1. Cu6AlSn (space group Pmm2): WC DOS near E_F (about ±0.4 eV) 0.292 states/eV per atom
2. cubic TiCo intermetallic (space group Pm-3m): DFT-PBEsol DOS near E_F (about ±0.4 eV) 1.073 states/eV per atom, spin polarization ratio near the Fermi energy 14.04 %, maximum atom-resolved spin moment 0.676 Bohr magnetons
3. rhombohedral TiSn3S4Te4 (space group R3m): PBE+rVV10L DOS near E_F (about ±0.4 eV) 0.408 states/eV per atom
4. C15 ZrMo2, neutral molybdenum vacancy, cell size N_atoms = 24: vdW-DF-cx DOS near E_F (about ±0.4 eV) 0.884 states/eV per atom
5. orthorhombic palladium silicide (space group Pnma), neutral silicon vacancy, cell size N_atoms = 24: DFT-PBE DOS near E_F (about ±0.4 eV) 0.292 states/eV per atom
6. monoclinic SbGa2AlP4 (space group C2): DFT-PBEsol DOS near E_F (about ±0.4 eV) 0.179 states/eV per atom
7. Ta3NbSi4C8 (space group P3m1), Sb substituting for Si (site 4 of 4), 8.33% Sb: DFT (r2SCAN) DOS near E_F (about ±0.4 eV) 0.196 states/eV per atom
8. ScInGa2Se6 (space group P-3m1), neutral Se vacancy (next to 1 Ga and 3 In), 40-atom cell: DFT (r2SCAN) DOS near E_F (about ±0.4 eV) 0.273 states/eV per atom